First-principles data

Compound; Space group; Case; Functional; Result
Ni-Cu-Al compound NiCuAl₂; P4/mmm; biaxial ε∥ = -0.5%, (100) plane; MACE-MPA-0 (machine-learned potential); lowest optical phonon at the zone centre (negative if imaginary) 135.0 cm⁻¹
hafnium titanium silicide (HfTi₂Si₃); Cmmm; -; revPBE; calculated band gap 0.0 eV
CrNiTe2; P-3m1; -; DFT-PBEsol; "density 8.075 g/cm³; mean distance to the nearest neighbour 2.658 Å; lattice constant a 3.935 Å; lattice constant c 5.611 Å; mean distance from the Ni site to its 8 nearest neighbours 2.685 Å"
BiSbSeTe₂; -; two-dimensional (2D) nanosheet; DFT-r2SCAN; calculated band gap 0.9 eV